DFT results

Na2NiZnO4 (P2/m), uniaxially strained by +1.2% along [100] | DFT-r2SCAN | a-axis length 5.317 angstrom | b 2.925 angstrom | cell length c 5.508 angstrom | theoretical density 4.806 g/cc | nearest-neighbor distance averaged over all atoms 2.038 angstrom | d_min(Ni–first shell) 1.919 angstrom
WRu3Co2 (P-6m2) | HISS | total magnetic moment per atom 1.15 Bohr magnetons per atom
NaLiAg2HfS4 (P-42m), +1% (001) biaxial strain | evGW0@r2SCAN | calculated bandgap energy 3.12 eV
SrTl2P2 (P6_3/mmc) | DFT-PBEsol | E_form -0.37 eV/atom
BaPd2P4 (I4/mmm), fixed BaNi2P4 cell | LAK | density of states N(E) averaged over approximately EF ± 0.2 eV 0.249 states/eV per atom
H3SBr (R3m), uniaxially strained by -3% along [1-100] | HSE06+D3 | strain averaged over the two transverse directions 1.974 %
HfZr2N4 (Cm) | DFT-r2SCAN | mean atomic volume 13.4 Å3/atom
BaFe2SbAs (I4mm), on the lattice of BaMn2SbAs | DFT-HSE06 (remark: doubtful: it relaxed to a cell whose proportions differ from the given one's by over 8%) | total magnetic moment per atom 1.47 Bohr magnetons per atom
BaGeO (R-3m), fixed BaGeF cell | vdW-DF2 | density of states N(E) averaged over approximately EF ± 0.2 eV 0.428 states/eV per atom
ZrTiTe4 (P2/m), uniaxially strained by -1% along [001] | optB88-vdW | calculated bandgap energy 0.00 eV
ThSi2-type YSi2 | PET-OMat-S (machine-learned potential) | frequency of the lowest Γ-point optical mode (negative values denote imaginary frequencies) 96.64 cm-1
Ba2ZrSnO6 (Fm-3m) | optPBE-vdW (remark: doubtful: the cell and its end members may not have kept one structure) | excess enthalpy over a mechanical mixture of Pm-3m BaSnO3 and Pm-3m BaZrO3 -26.71 meV atom⁻¹
AgInSb (P4/nmm) | DFT-PBEsol | density of states N(E) averaged over approximately EF ± 0.2 eV 0.422 states/eV per atom | orientationally averaged unscreened plasma frequency 6.852 eV | direction-averaged resistivity scaling figure of merit (ρ0λ) 12.17 10⁻¹⁶ Ω m² | in-plane ρ0 × λ (⊥ c) 11.59 10⁻¹⁶ Ω m² | (ρλ)_c 13.53 10⁻¹⁶ Ω m²
Zn2Ga3AlO8 (R-3m), +3% (0001) biaxial strain | DFT-r2SCAN (remark: without LO-TO splitting) | ω_max(Γ) 688 cm-1
Fr2RbBiF6 (Fm-3m) | DFT-PBEsol | E_form -2.61 eV/atom
Zr2NbIr (Ama2) | AM05 (remark: doubtful: it includes the strain energy of another functional's geometry) | E_form -0.42 eV/atom